free-standing (101) slab of polar orthorhombic (Pca21) HfO2 with 8 cation layers, polar axis c, with 1 × (Cl⁻ added on the positive face and H⁺ added on the negative face) per 36 Å² cell by r2SCAN+rVV10 (remark: not checked against measurements) => bulk-normalized polar displacement at the slab center (component along the bulk polarization) 107 %, magnitude of the in-plane relative cation–anion displacement in the middle of the slab 0.210 Å, polar displacement of cations relative to anions at the film center, toward the positive surface 0.226 Å